Calculated properties

hafnium chromium nitride HfCr2N3 (I4/mmm) by WC → net magnetic moment 0.88 μB per atom
VCr2AlO6 (R3), -2% biaxial strain in the (0001) plane by r2SCAN+rVV10 (remark: not the ground state) → net magnetic moment 0.80 μB per atom
AsBaClMn (Cm), +2.4% biaxial strain parallel to (001) by rev-vdW-DF2 → net magnetic moment 0.00 μB per atom
tantalum chromium nitride TaCrN2 (P-6m2), P = 6 GPa by AM05 → net magnetic moment 0.17 μB per atom
barium yttrium manganese oxide BaY2MnO5 (Immm), uniaxial ε_[100] = +1.6%, ε⊥ = 0 by PBEsol → net magnetic moment 0.46 μB per atom
InGaCuO4 (R3m) by SCAN → net magnetic moment 0.15 μB per atom
FeCo3 intermetallic (Pmmm), under uniaxial strain of +2% in the [010] direction by PBE → net magnetic moment 1.81 μB per atom
Fe2Co3Cu3 intermetallic (P-4m2) by RPBE → net magnetic moment 1.31 μB per atom
Dy2Hf2O7 pyrochlore, under uniaxial strain of +1% in the [110] direction by PBEsol → net magnetic moment 0.91 μB per atom
NiO (P63mc), on the lattice of ZnO by PBEsol → net magnetic moment 0.97 μB per atom
Au5CoSn2 intermetallic (Pmm2), P = 2.5 GPa by PBEsol → net magnetic moment 0.18 μB per atom
manganese telluride MnTe (P63/mmc), under uniaxial strain of +1% in the [11-20] direction by TPSS (remark: not the ground state) → net magnetic moment 1.95 μB per atom
magnesium europium antimonide MgEu5Sb3 (P63/mcm) by PBE+U → net magnetic moment 3.98 μB per atom
MnFe2Pt4Ni5 intermetallic (Pmm2), +1% biaxial strain parallel to (100) by LDA → net magnetic moment 1.13 μB per atom
LaFeS3 (Pm-3m) by r2SCAN → net magnetic moment 0.65 μB per atom
K2MnF5 (C2/m) by r2SCAN → net magnetic moment 0.50 μB per atom